[HSE06-D3(BJ)//r2SCAN+rVV10] Ge(111):H (1 H per top Ge), etch step (*Ge)2GeBr2 + HBr(g) → (*Ge)GeBr3 + *GeH (HBr breaking the Ge-Ge back bond; once the site has reacted with 1 HBr), in-plane cell area of 1.25 nm² (remark: not checked against measurements): adsorption energy E_ads before reaction (negative = exothermic) = -0.33 eV, reaction energy ΔE_r (product relative to isolated reactants) = -0.10 eV
[r2SCAN] amorphous In-Ga-Zn oxide (In:Ga:Zn = 1:3:6), O atom (neighbours Ga at 1.90 Å (which has 4 O), Zn at 1.97 Å (4 O), Zn at 2.02 Å (4 O), Zn at 2.09 Å (4 O); 1.88 Å from the defect) at an O vacancy (charge +2; the missing O was bonded to 1 Ga and 2 Zn; nearest metals Zn at 1.8 Å, Ga at 2.4 Å, Zn at 2.5 Å, Zn at 2.7 Å and Ga at 2.8 Å) (remark: such values missed their lab check; a learned potential made the glass; includes a lasting rearrangement of the glass; the sign means little, as η is near 1): C_Q(¹⁷O) = -2.75 MHz, asymmetry η_Q of the quadrupole coupling tensor = 0.82
[r2SCAN+rVV10] amorphous HfO₂ slab bearing 6.7 OH per square nanometer of surface, band of the Hf-O stretch of OH bonded to Hf (2 modes per cell), simulation cell of 1.2 nm² (remark: one small patch, and a learned potential made the glass): mean bond distance of the stretching bonds = 2.013 Å, longitudinal interatomic force constant (Cartesian IFC) of the bond = 14.3 eV/Å², relative weight of the specified vibration in the band = 68 %
[r2SCAN] amorphous gallium zinc oxide with an atomic Ga:Zn ratio of 1:1, Zn atom (bonded to 4 O at 1.91 to 2.22 Å), pristine structure from quench run 6 (remark: such values missed their lab check; a learned potential made the glass): C_Q (e²qQ/h) of ⁶⁷Zn = 30.2 MHz, asymmetry η_Q of the quadrupole coupling tensor = 0.68
[r2SCAN+rVV10] CaMgSi₂O₆ (amorphous), one N2 molecule, at one cell's bottleneck, in a ring of 2 Ca, 1 Mg, 4 Si and 7 O atoms, centred 2.17 Å from the nearest atom of the undisturbed glass, closest contact N to O 2.43 Å (remark: a learned potential made the glass; bonds of the glass change): hopping distance for the barrier crossing = 6.9 Å, max net atomic shift over the hop (glass atoms only) = 0.1 Å, E_m of that single hop from its higher-energy site (coarser settings) = 1.71 eV, single-jump E_a from the more stable side (coarser settings) = 1.78 eV
[DD-r2SCAN] α-aluminum oxide, N(O) defect, spin magnetic moments of 1 and 0 μB in charge states +2 and +1, respectively (remark: the spin is unsure; such barriers missed their lab check, and real ones can be far lower): ΔE_b for h⁺ capture (Marcus), initial charge state +1 = 0.01 eV
[r2SCAN+rVV10//rev-vdW-DF2] the reaction CCC* → C2* + C* on Al/Cu-terminated θ-CuAl2(101) (remark: not checked against measurements; the surface itself rearranges): energy change of the surface reaction, each species adsorbed on its own = 0.51 eV
[r2SCAN+rVV10] SiMe3(NHSiMe3) adsorbed on chlorinated rutile TiO2(110), with 2.6 terminal Cl and 2.6 bridging Cl per nm², 0.87 intact molecules per nm²: surface preparation energy (distortion to the adsorption geometry) = 0.11 eV, distortion energy of the adsorbate, E_dist,ads = 0.11 eV, E_int between the deformed adsorbate and surface = -1.10 eV, E_ads,nl (nonlocal dispersion part of the adsorption energy) = -0.60 eV
[r2SCAN on HSE06 geometries] monoclinic ZrO2 (space group P21/c), Ca on Zr's site next to F on O's site, charge 0, spin 1/2, on the O site with 3 Zr at a mean 2.09 Å, about C1 symmetry, nucleus: Zr with 7 O at 2.05 to 2.30 Å, 4.03 Å from the atom with the most spin (remark: this charge is never the stable one; the sign means little, as η is near 1): quadrupole interaction constant eQV_zz/h for zirconium-91 = 24.8 MHz
[harmonic transition-state theory on RPBE//rev-vdW-DF2] reaction Al(C2H5)2(acac)* → Al(C2H5)(acac)* + C2H5* on Al-terminated Ni2Al3(10-11), acac: acetylacetonate: log10 of the forward rate constant in s⁻¹ at 200 °C = 7.2, log10 of the forward rate constant in s⁻¹ at 300 °C = 8.0, log10 of the forward rate constant in s⁻¹ at 400 °C = 8.6, base-10 logarithm of the per-site reverse rate constant in s⁻¹ at 300 °C and unit coverages = 2.5, log10 of the probability of reaction per surface impingement from the gas at 300 °C = -5.3
[PBEsol] single Pd adatom at a close-packed step of Ta(110): energy change for attachment to the step from the lower terrace, relative to the terrace site = -0.443 eV
[r2SCAN] ZrSi2 (space group Cmcm), Re migration by the interstitial mechanism, axes c < a < b: Bader charge on Re in the most stable configuration = -1.79 e, magnetic moment of Re in the lowest-energy state = 0 μ_B, relaxation volume Ω_rel of the lowest-energy state = 21.3 Å^3, minimum Re-Si distance in the ground state = 2.32 Å, minimum Re-Zr distance in the ground state = 2.92 Å
[LAK on r2SCAN geometries] amorphous In2O3, O atom (bonded to 4 In; 3.42 Å from the defect) at interstitial H (charge -1; as a hydroxyl; nearest metals In at 2.3 Å, In at 2.6 Å, In at 2.7 Å, In at 2.9 Å and In at 3.0 Å) (remark: such values missed their lab check; a learned potential made the glass; metals trap two of the electrons, and in HSE06 such forms are almost never as stable as charge +1; includes a lasting rearrangement of the glass): C_Q(¹⁷O) = -2.12 MHz
[HSE06] nitrogen vacancy near the Al₂SiO₅/GaN(0001) interface, 6.2 Å into the GaN from interface 2 (N-face (000-1) GaN against Al₂SiO₅), site bonded to 4 Ga (remark: one site in one model; this method missed its lab check): effective U for charge state +2 = -0.15 eV, effective U for charge state +1 = 2.63 eV, effective U for charge state 0 = 0.08 eV
[r2SCAN on r2SCAN+rVV10 geometries] phosphorus-doped 2H-MoSe₂ (P63/mmc) at a doping level of 3.2×10²⁰ atoms/cm³ (1% Se-site substitution), non-SOC calculation, bulk layered phase, ordered array of charge-neutral dopants, undoped lattice constants from r2SCAN+rVV10 (remark: not checked against measurements): depth of the Fermi level below the VBM = 0.136 eV, CBM position above E_F = 1.086 eV
[r2SCAN with a full core hole] amorphous In-Ga-Zn oxide (In:Ga:Zn = 3:2:1), O atom (of those within 4 Å) whose 1s level changes most at an O vacancy (charge 0) (remark: such values missed their lab check; a learned potential made the glass; some sites may ionize in a larger cell; some sites aren't minima in HSE06; some sites include a lasting rearrangement of the glass): onset energy E_onset of the O K absorption edge at 0.25 Mb (average of the 7 sites with a first coordination shell of 1 In, 1 Ga and 1 Zn, 1 eV broadening, calibrated against the measured ZnO peak) = 531.69 eV, normalized first moment of the O K-edge absorption spectrum over 528–548 eV (1 eV broadening, calibrated to the measured ZnO peak, 32-site average) = 538.48 eV, min E_centroid across 32 sites for O K-edge XAS (528–548 eV, 1 eV broadening, calibrated on the measured ZnO peak) = 537.82 eV, O K-edge absorption centroid (528–548 eV, 1 eV broadening, calibrated to the measured ZnO peak, maximum over 32 sites) = 539.23 eV, 1σ scatter in the centre of gravity of the oxygen K-edge absorption among 32 sites = 0.34 eV, mean O K-edge absorption centroid energy of the 7 O atoms bonded to 2 In and 1 Ga (window 528–548 eV, broadening 1 eV, energy scale calibrated to the measured peak of ZnO) = 538.40 eV
[rev-vdW-DF2] clean rhodium (111) surface, ordered monolayer of the carboxylic acid C12H25NO2 (R-COOH → RCOO* + ½ H2, R = 11-aminoundecyl), surface density 4.6 molecules per nm², 2 in each cell: n(gauche) for the tail bonds = 0 per cell, average number of molecule–surface bonds = 2 per molecule, avg. bond length, adsorbate O to substrate Rh = 2.08 Å
[PBEsol on r2SCAN geometries] Ta₄N₅ (space group No. 87), Ru(N) defect, lowest of the nonequivalent sites, elemental-reference or zero-vacancy-energy bounds for the rich limits, equilibrium with other compounds disregarded (remark: not checked against measurements): defect formation energy of dissolved Ru, Ta-rich chemical potentials, bulk Ru reference = 1.98 eV, defect formation energy of dissolved Ru, N-rich chemical potentials, bulk Ru reference = 4.25 eV
[r2SCAN] interstitial F at the Σ3 (112)[1-10] STGB in fluorite CoSi₂, lowest-energy interstitial site, one solute atom per 1.04 nm² (remark: not checked against measurements): segregation energy from its most stable form, which pushes one Co off its site into an interstice, in bulk CoSi2 (negative if bound) = -1.34 eV
[r2SCAN+rVV10 on rev-vdW-DF2 geometries] bare Ag(111), ordered monolayer of the phosphonic acid C12H11O3P (R-PO(OH)2 → RPO3H* + ½ H2, R = biphenyl-4-yl) (remark: this kind of calculation missed its lab check): most stable coverage by energy per molecule (among 3.47, 3.97 and 4.63) = 4.63 molecules/nm²
[r2SCAN] HZO (space group No. 7), nearest-neighbor Sc(Hf)–V(O) pair, O site, 2 Hf + 2 Zr neighbours at a mean 2.19 Å, net moment 0 μB at charge -1 and 1 μB at charge -2 (remark: the pair isn't bound at some charges; such energies were too low in their lab check): vertical excitation energy from the defect level to the CBM, initial charge state -2 = 0.74 eV
[r2SCAN] TiAlN₂ (space group No. 141), argon trapped by the titanium vacancy, Ar next to 6 N and 7 Ti and 5 Al, one Al atom moved from its own site to a site of Ti, including the vacancy's formation, Ar taken from Ar gas, removed Ti referred to the pure element (remark: not checked against measurements): solution energy without ZPE correction = 11.01 eV, dissolution energy including zero-point vibrational energy = 11.07 eV
[HSE06] beta-gallium(III) oxide, nearest-neighbor Hf(Ga)–Oᵢ pair, global-minimum configuration found for each charge state (remark: not checked against measurements): ΔE_form at ε_vol = -1.5% (hydrostatic), q = -1, E_F at VBM = 314 meV, ΔE_form at ε_vol = +1.5% (hydrostatic), q = -1, E_F at VBM = -306 meV, formation enthalpy change of the defect in charge state -1 with +2% equibiaxial strain in the (001) plane, Fermi energy at the valence-band edge = -699 meV, ΔE^f (q = -1, E_F = E_v, σ ∥ [100], ε = -1%) = 51 meV, ΔE^f (q = -1, E_F = E_v, σ ∥ [100], ε = +1%) = -54 meV
[rev-vdW-DF2] Mo_Si in Ti₅Si₃(0001) (Si/Ti-terminated, site depth 2.6 Å): Mo z-coordinate relative to the top atoms of the clean slab (positive towards vacuum) = -2.50 Å, distance of Mo from the ideal lattice position = 0.23 Å, Mo–Ti NN distance = 2.57 Å, Mo–Si NN distance = 2.72 Å, Bader effective charge of Mo = -1.32 e, maximum displacement of the host atoms = 0.21 Å
[r2SCAN] 4H-silicon carbide (space group No. 186), nearest-neighbor Si(C)–V(C) pair, C(h) and C(k) sites, total magnetization 0 μ_B (q = 0) and 1 μ_B (q = -1) (remark: such energies were too low in their lab check): vertical excitation energy from the defect level to the CBM, initial charge state -1 = 0.84 eV, vertical transition energy for radiative hole capture, initial charge state -1 = 1.77 eV
[HSE06 ΔSCF on r2SCAN geometries] amorphous In-Ga-Zn-O (In:Ga:Zn = 1:3:2), O atom (of those within 4 Å) whose 1s level changes most at an O vacancy (charge +2) (remark: not checked against measurements; a learned potential made the glass; some sites include a lasting rearrangement of the glass): O 1s binding energy shift scatter (1σ, 33 sites) = 0.46 eV
[r2SCAN+rVV10] an NbOI2-type monolayer of TiOI2, in a form with no polar shift, on the polar form's lattice (remark: not checked against measurements): relative energy (polar phase set to zero) = 191.27 meV per 8-atom cell
[r2SCAN] molybdenum (space group No. 229), ordered substitutional alloy with Cu occupying 1/16 of the Mo sites, neutral Mo₁₅Cu supercell, space group Pm-3m, uniaxial tension along [100], transverse stresses relaxed: [010] lateral strain at a longitudinal tensile strain of 12.5% = -3.7 %, [010] lateral strain at a longitudinal tensile strain of 13.8% = -4.2 %, [010] lateral strain at a longitudinal tensile strain of 15% = -4.7 %
[r2SCAN] amorphous In-Ga-Zn oxide (In:Ga:Zn = 2:3:1), Ga atom (bonded to 5 O; 3.83 Å from the defect) at an O vacancy holding one H (charge +1; as H on metal; the missing O was bonded to 2 In and 2 Ga; nearest metals In at 2.1 Å, Ga at 2.2 Å, Ga at 2.4 Å, In at 2.5 Å and Zn at 2.9 Å) (remark: such values missed their lab check; a learned potential made the glass): ⁷¹Ga quadrupolar coupling constant C_Q = 20.0 MHz, asymmetry η_Q of the quadrupole coupling tensor = 0.41
[r2SCAN+rVV10] hydroxylated (110) face of rutile SnO₂ with 4.7 terminal OH and 4.7 bridging OH per nm², reaction O-H* + Sn(OMe)4 → O-Sn(OMe)3* + MeOH (first ligand exchange), surface supercell of 1.29 nm² (remark: other bonds change too; sensitive to the slab's thickness): Bader charge on the reacting H atom in the transition state = 0.66 e, Bader charge on the reacting Sn atom in the transition state = 2.52 e
[detailed balance with unit sticking on r2SCAN+rVV10//rev-vdW-DF2] cyclo[CH₂CH₂CH₂CHCH] adsorbed on Al-terminated D0₂₃-ZrAl₃(110) (remark: the same calculation in rev-vdW-DF2 missed its lab check on binding energies): log10 of the desorption rate constant in s⁻¹ at 200 °C = 7.5, log10 of the desorption rate constant in s⁻¹ at 300 °C = 9.3, log10 of the desorption rate constant in s⁻¹ at 400 °C = 10.4
[r2SCAN] amorphous indium gallium oxide with an atomic In:Ga ratio of 1:2, O atom (bonded to 1 In and 2 Ga at 1.86 to 2.13 Å), pristine structure from quench run 8 (remark: such values missed their lab check; a learned potential made the glass): C_Q(¹⁷O) = 5.36 MHz, asymmetry η_Q of the quadrupole coupling tensor = 0.25